First-principles data

BaMgCdSb2 [F222]; WC; average DOS within approximately ±0.4 eV of the Fermi level: 0.079 states/eV per atom